crystal  symmetry  system  theory  remark  vacuum work function [eV]
Mn₂Fe₃(001) surface  C2/m, No. 12  8.8 Å thick film  GGA-PBEsol  -  4.12
Ti₄CN₃(110) surface  P4/mmm, No. 123  6.3 Å thick film  WC  -  3.11
Ni₃In₂Bi₂(001) surface  C2/m, No. 12  15.4 Å thick film  GGA-PBEsol  -  4.25
anti-K2NiF4-type Ca₄Bi₂O(100) surface  -  11.7 Å thick film  GGA-PBEsol  -  3.32
TaW2Si6  Fmmm  (001) surface, 6.9 Å film  LDA  -  4.63
L12 NbCo₃(111) surface  Pm-3m, No. 221  6.2 Å thick film  GGA-PBEsol  -  5.00
B19 WIr  Pmma  (100) surface, 6.7 Å film  WC  -  5.21
ZrVP(001) surface  Pnma, No. 62  11.7 Å thick film  GGA-PBEsol  -  3.89
cadmium chloride (CdCl₂)  -  In at the Cd position (In_Cd) in a sheet, 25% In-doped  PBE+D3(BJ)  doubtful  5.27
1T'-tantalum ditelluride(010) surface  -  7.2 Å thick film  GGA-PBE  -  4.81
zincblende gallium bismuthide(110) surface  -  6.7 Å thick film  LDA  -  4.27
Co2NiSi6  I4/mmm  (100) surface, 7.6 Å film  GGA-PBE  -  4.98
ScInNb₂S₄Se₄  Cm, No. 8  ultrathin sheet, 1-layer  PBE+D3(BJ)  -  5.53
InSbSeTe2  R3m  sheet, 2 layers  rVV10+SOC  doubtful  5.20
nickel diarsenide (NiAs₂)  -  (001) slab, slab thickness of about 9 Å  GGA-PBEsol  -  4.87
RuCoGa₂(110) surface  P4/mmm, No. 123  4.1 Å thick film  GGA-PBE  -  4.69